wurtzite GaN co-doped with Sr (25% of cation sites) and Si (25% of cation sites), cell and ions relaxed to zero stress, single Ga$_{24}$Sr$_{12}$Si$_{12}$N$_{48}$ SQS cell by r2SCAN+rVV10 → mean in-plane Born effective charge of Ga (plane normal to c) 2.72 e, mean Z*$_{zz}$ of Ga (z ∥ c) 2.80 e, mean in-plane Born effective charge of Sr (plane normal to c) 2.36 e, mean Z*$_{zz}$ of Sr (z ∥ c) 2.41 e, mean in-plane Born effective charge of Si (plane normal to c) 3.10 e, mean Z*$_{zz}$ of Si (z ∥ c) 3.21 e
wurtzite-structure GaN with 33.3% of its cation sites occupied by Lu, (0001) growth plane, +2% biaxial strain, disorder represented by a single quasi-random Ga$_{32}$Lu$_{16}$N$_{48}$ supercell by r2SCAN+rVV10 → mean in-plane Born effective charge of Ga (plane normal to c) 2.75 e, mean Z*$_{zz}$ of Ga (z ∥ c) 2.81 e, mean in-plane Born effective charge of Lu (plane normal to c) 2.83 e, mean Z*$_{zz}$ of Lu (z ∥ c) 3.32 e, mean in-plane Born effective charge of N (plane normal to c) -2.77 e, mean Z*$_{zz}$ of N (z ∥ c) -2.98 e